DFT results

r2SCAN+rVV10 run on (100)-oriented wurtz-stannite AgCd2GaS4 surface finished: surface energy γ = 0.6 J/m^2
r²SCAN run on V2Mn3Ga in P-3m1 finished: shear modulus μ = 77 GPa, Young modulus = 179 GPa